formula & symmetry & system & functional & remark & result & measured \\
\hline
rock-salt KCl & Fm-3m & - & GGA-PBEsol & - & D$_{calc}$ 2.030 g/cm³; average distance from each atom to its closest neighbor 3.124 angstrom; length of lattice vector a 6.249 angstrom; mean bond length between the K site and its 6 nearest neighbours 3.124 angstrom & density = 1.98 g/cm³ (specific gravity), a = 6.293 Å (fcc, 298 K) \\
Ag5Ge2 & R-3m & - & GGA-PBEsol & - & D$_{calc}$ 9.115 g/cm³; average distance from each atom to its closest neighbor 2.658 angstrom; length of lattice vector a 4.462 angstrom; unit-cell parameter c 21.70 angstrom; mean radius of the first coordination shell around the silver site 2.937 angstrom & - \\
BiAuH$_{4}$ & Cmmm & - & PBE+D3(BJ) & - & D$_{calc}$ 8.990 g/cm³; average distance from each atom to its closest neighbor 1.862 angstrom; length of lattice vector a 6.541 angstrom; lattice constant b 7.315 angstrom; unit-cell parameter c 3.165 angstrom; mean radius of the first coordination shell around the hydrogen site 2.049 angstrom & - \\
AlCrMoC & P6$_{3}$mc & - & GGA-PBEsol & - & D$_{calc}$ 6.490 g/cm³; average distance from each atom to its closest neighbor 2.165 angstrom; length of lattice vector a 2.913 angstrom; unit-cell parameter c 13.02 angstrom; mean bond length between the Mo site and its 3 nearest neighbours 2.098 angstrom & - \\
Al$_{6}$AgCo$_{3}$Ni$_{2}$ & P$\bar{3}$m1 & - & GGA-PBE & - & D$_{calc}$ 6.196 g/cm³; average distance from each atom to its closest neighbor 2.474 angstrom; length of lattice vector a 4.125 angstrom; unit-cell parameter c 10.26 angstrom; mean bond length between the Ni site and its 8 nearest neighbours 2.502 angstrom & - \\
Hf$_{3}$Si$_{5}$C$_{8}$ & P$\bar{4}$ & - & r2SCAN meta-GGA & - & D$_{calc}$ 6.532 g/cm³; average distance from each atom to its closest neighbor 1.952 angstrom; length of lattice vector a 4.651 angstrom; unit-cell parameter c 9.073 angstrom; mean bond length between the Hf site and its 4 nearest neighbours 2.142 angstrom & - \\
perovskite caesium cadmium fluoride & - & +2% uniaxial strain parallel to [110] & GGA-PBEsol & - & D$_{calc}$ 5.579 g/cm³; average distance from each atom to its closest neighbor 2.416 angstrom; shortest Cs–neighbor distance in the first coordination shell 3.131 angstrom; longest Cs bond length in the first coordination shell 3.225 angstrom; mean transverse strain ε$_{trans}$ -0.652 % & unstrained CsCdF3 (perovskite (cubic), Pm-3m): density = 5.639 g/cm³ (298 K, X-ray) \\
TaMo$_{2}$TiSe$_{8}$ & Pmm2 & - & r2SCAN+rVV10 & - & D$_{calc}$ 6.810 g/cm³; average distance from each atom to its closest neighbor 2.542 angstrom; length of lattice vector a 3.376 angstrom; lattice constant b 12.91 angstrom; unit-cell parameter c 5.890 angstrom; mean bond length between the Se site and its 3 nearest neighbours 2.554 angstrom & - \\
In2GaAs3 & I-4m2 & - & GGA-PBEsol & - & D$_{calc}$ 5.509 g/cm³; average distance from each atom to its closest neighbor 2.555 angstrom; length of lattice vector a 4.201 angstrom; unit-cell parameter c 17.90 angstrom; mean bond length between the As site and its 4 nearest neighbours 2.578 angstrom & - \\
Pb$_{2}$ZnCuO$_{6}$ & R3 & - & GGA-PBE & - & D$_{calc}$ 8.361 g/cm³; average distance from each atom to its closest neighbor 2.081 angstrom; length of lattice vector a 5.498 angstrom; unit-cell parameter c 14.55 angstrom; mean bond length between the Pb site and its 6 nearest neighbours 2.250 angstrom & - \\
BiMnO$_{3}$ (bismuth manganese trioxide) & R3 & - & GGA-PBE & not the ground state & D$_{calc}$ 8.245 g/cm³; average distance from each atom to its closest neighbor 2.030 angstrom; length of lattice vector a 5.601 angstrom; unit-cell parameter c 13.87 angstrom; mean bond length between the Mn site and its 6 nearest neighbours 2.042 angstrom & BiMnO3 (perovskite): density = 8.43 g/cm³ (from unit-cell volume) \\
ZrZnCu$_{2}$S$_{4}$ & I$\bar{4}$ & - & GGA-PBE & - & D$_{calc}$ 4.211 g/cm³; average distance from each atom to its closest neighbor 2.345 angstrom; length of lattice vector a 5.432 angstrom; unit-cell parameter c 11.01 angstrom; mean bond length between the Zr site and its 4 nearest neighbours 2.444 angstrom & - \\
4H-ZnS & P63mc & started as P63mc (form 2) & GGA-PBE & - & D$_{calc}$ 4.006 g/cm³; average distance from each atom to its closest neighbor 2.358 angstrom; length of lattice vector a 3.848 angstrom; unit-cell parameter c 12.60 angstrom; shortest distance between zinc and a neighbouring atom 2.357 angstrom & a = 3.82, c = 12.48 Å (4H); ZnS (β, hexagonal 6mm, P63mc): density = 4.1 g/cm³ (single crystal) \\
Ge$_{3}$C & P$\bar{4}$m2 & - & GGA-PBE & - & D$_{calc}$ 5.451 g/cm³; average distance from each atom to its closest neighbor 2.189 angstrom; length of lattice vector a 3.642 angstrom; unit-cell parameter c 5.281 angstrom; mean bond length between the C site and its 4 nearest neighbours 2.122 angstrom & - \\
GaZnScO$_{4}$ & R3m & - & GGA-PBEsol & - & D$_{calc}$ 5.169 g/cm³; average distance from each atom to its closest neighbor 1.961 angstrom; length of lattice vector a 3.268 angstrom; unit-cell parameter c 25.43 angstrom; mean bond length between the Ga site and its 5 nearest neighbours 1.918 angstrom & - \\
SnZrSe$_{4}$ & P2/m & - & rev-vdW-DF2 & - & D$_{calc}$ 5.615 g/cm³; average distance from each atom to its closest neighbor 2.711 angstrom; length of lattice vector a 6.064 angstrom; lattice constant b 3.793 angstrom; unit-cell parameter c 6.765 angstrom; conventional unit-cell parameter β 92.04 ° & - \\
ordered MnS$_{0.5}$Se$_{0.5}$ & P4mm & - & PBE+D3(BJ) & - & D$_{calc}$ 5.383 g/cm³; average distance from each atom to its closest neighbor 2.268 angstrom; length of lattice vector a 3.530 angstrom; unit-cell parameter c 5.470 angstrom; mean bond length between the Mn site and its 8 nearest neighbours 2.398 angstrom & - \\
ZnHgI4 & P-4m2 & - & PBE+D3(BJ) & - & D$_{calc}$ 5.649 g/cm³; average distance from each atom to its closest neighbor 2.741 angstrom; length of lattice vector a 4.256 angstrom; unit-cell parameter c 12.55 angstrom; mean bond length between the Zn site and its 4 nearest neighbours 2.650 angstrom & - \\
wurtzite cadmium monosulfide & - & - & GGA-PBE & - & D$_{calc}$ 4.632 g/cm³; average distance from each atom to its closest neighbor 2.561 angstrom; length of lattice vector a 4.189 angstrom; unit-cell parameter c 6.817 angstrom; mean bond length between the S site and its 4 nearest neighbours 2.562 angstrom & density = 4.82 g/cm³ (300 K), a = 4.136, c = 6.714 Å (hexagonal, 300 K) \\
AlCuHf$_{2}$ & P3m1 & - & GGA-PBE & - & D$_{calc}$ 9.926 g/cm³; average distance from each atom to its closest neighbor 2.753 angstrom; length of lattice vector a 3.102 angstrom; unit-cell parameter c 8.986 angstrom; mean bond length between the Hf site and its 12 nearest neighbours 3.052 angstrom & - \\
S & P3221 & - & GGA-PBEsol & - & D$_{calc}$ 2.160 g/cm³; average distance from each atom to its closest neighbor 2.073 angstrom; unit-cell parameter c 4.400 angstrom; mean bond length between the S site and its 2 nearest neighbours 2.073 angstrom & S (rhombic α, Fddd): density = 2.07 g/cm³ (293 K) \\
WSrBa$_{2}$O$_{6}$ & R$\bar{3}$ & - & GGA-PBEsol & - & D$_{calc}$ 6.833 g/cm³; average distance from each atom to its closest neighbor 2.127 angstrom; length of lattice vector a 6.108 angstrom; unit-cell parameter c 14.49 angstrom; mean bond length between the W site and its 6 nearest neighbours 1.935 angstrom & - \\
SnHfO$_{4}$ & P2/c & - & GGA-PBEsol & - & D$_{calc}$ 8.307 g/cm³; average distance from each atom to its closest neighbor 2.039 angstrom; length of lattice vector a 4.822 angstrom; lattice constant b 5.732 angstrom; unit-cell parameter c 5.225 angstrom; conventional unit-cell parameter β 91.01 ° & - \\
Mn$_{2}$As (dimanganese arsenide) & P$\bar{6}$2m & - & GGA-PBE & - & D$_{calc}$ 7.585 g/cm³; average distance from each atom to its closest neighbor 2.442 angstrom; length of lattice vector a 6.375 angstrom; unit-cell parameter c 3.448 angstrom; mean bond length between the As site and its 9 nearest neighbours 2.503 angstrom & a = 6.363, c = 3.678 Å (Fe2P type) \\